Calculated properties

BiN9 (R-3) | r2SCAN+rVV10 | bulk modulus B0: 25 GPa
BiPtSb (P213) | r2SCAN+rVV10 | bulk modulus B0: 109 GPa
Nb12O29 (C2/m) | DFT (r2SCAN) | bulk modulus B0: 169 GPa
Ca3SiO5 (P63mc) | DFT (r2SCAN) | bulk modulus B0: 105 GPa